compound & space group & system & method & result \\
\hline
RbCsMgBrCl3 & I4mm & +3% biaxial strain in the (001) plane & LAK & strain-induced change in total energy 7.528 meV per atom; average in-plane stress (σ$_{xx}$ + σ$_{yy}$)/2 (tensile > 0) 1.273 GPa \\
MgSc2Se2Te2 & P1 & - & PBEsol & ΔH$_{f}$ -1.08 eV/atom \\
InY$_{4}$Zn$_{2}$Al & R-3m, No. 166 & - & SG4 & mean density of states in a window of roughly ±0.2 eV centred on E$_{F}$ 0.655 states/eV per atom \\
A15 V3Ga & Pm-3n & - & HSE12s & min. optical phonon freq. at Γ (imag. as negative) -161.9 cm^-1 \\
K$_{2}$CaCl$_{4}$ & C2/m, No. 12 & - & r2SCAN & density ρ 2.142 g/cm³; average distance from each atom to its closest neighbor 2.853 Å; lattice parameter a 13.35 Å; lattice parameter b 4.073 Å; c lattice constant 8.491 Å; lattice angle β of the conventional cell 119.1 ° \\
MgYCuZn & F-43m, No. 216 & - & HSE06 & ΔH$_{f}$ -0.29 eV/atom \\
In$_{2}$Ga$_{2}$P$_{3}$Sb & Cmm2, No. 35 & - & PET-OMAD-S (machine-learned potential) & min. optical phonon freq. at Γ (imag. as negative) 52.33 cm^-1; isotropic average of the lattice thermal conductivity tensor at 300 K 16.40 W/(m K); isotropic average of the lattice thermal conductivity tensor at 300 K in the absence of isotopic disorder 16.61 W/(m K) \\
Ba8P4SO & C2/m & - & HISS+SOC & mean atomic volume 34.6 Å³ per atom \\